Calculated properties

With RPBE, we obtain for W diffusion along the Σ17 (530)[001] symmetric tilt grain boundary in bcc Mo (remark: the same calculation in r2SCAN missed its lab check) an energy of W in the substitutional position above its ground-state configuration there of 0.00 eV, an energy of substitutional W paired with an Mo-site vacancy, relative to the lowest-energy W state there of 1.28 eV and a relative energy of the W interstitial or interstitialcy, referenced to the most stable W state there of 1.42 eV.
With RPBE, we obtain for W diffusion along the Σ7 (21-30)[0001] symmetric tilt grain boundary in hcp Ru (remark: the same calculation in r2SCAN missed its lab check) an energy of W in the substitutional position above its ground-state configuration there of 0.00 eV, an energy of substitutional W paired with an Ru-site vacancy, relative to the lowest-energy W state there of 1.18 eV and a relative energy of the W interstitial or interstitialcy, referenced to the most stable W state there of 1.24 eV.